First-principles data

compound, space group, system, theory, theoretical bandgap energy [eV]
Sn₂Au₂Ba, I4/mmm, "[110], [001] shear strain component = +1.5%", HSE06, 0.0